First-principles data

Calculations on Fe2Si in P-3m1 with r2SCAN meta-GGA (remark: doubtful) yield a density of states within about 0.4 eV of the Fermi level of 0.417 states/eV per atom, a spin polarisation near the Fermi level of 34.55 % and a largest spin moment on one atom of 2.801 μB.
Calculations on Rb3KH4 in Pm-3m with r2SCAN meta-GGA yield a lattice constant a of 5.929 Å.
Calculations on a (110) slab of Mn3Co in Fm-3m (6.0-Å-thick slab) with DFT (PBEsol) (remark: doubtful) yield a surface energy of 2.6 J/m².
Calculations on WPd8 in I4/mmm with PET-OMAD-S (machine-learned potential) yield a formation energy of -0.2 eV per atom.
With vdW-DF-cx, we obtain for a neutral Ag interstitial in AgSnBi in R-3m (24-atom cell) a density of states within about 0.4 eV of the Fermi level of 0.309 states/eV per atom.
Calculations on a (10-10) slab of NiCuSb2 in P-3m1 (14.0-Å-thick slab) with r2SCAN meta-GGA yield a density of states within about 0.2 eV of the Fermi level of 0.385 states/eV per atom.
With HLE17, we obtain for an ultrathin sheet of CrSCl in P3m1 (3 ML) a net magnetic moment of 1.0 μB per atom.
Calculations on Hf3Co6B3SiGe2 in Fmm2 with PET-OMat-S (machine-learned potential) yield a formation energy of -0.6 eV per atom.
With SevenNet-l3i5 (machine-learned potential), we obtain for a titanium-on-yttrium substitution (TiY) in Y2ScGa9 in P4/mmm (1 out of 4) a substitution energy of 1.0 eV.
With rev-vdW-DF2, we obtain for TiHfS4 in C2/m a calculated band gap of 0.2 eV.
Calculations on LaFe3B4O12 in R32 with DD-RSH-CAM (remark: not the ground state) yield a calculated widest gap near the Fermi level of 5.616 eV, a calculated gap between filled and empty levels of 5.616 eV and a largest spin moment on one atom of 4.474 μB.
With N12, we obtain for the (110) surface of Mg4In5Ga in P4/mmm (9.1 Å film) a calculated band gap of 0.0 eV.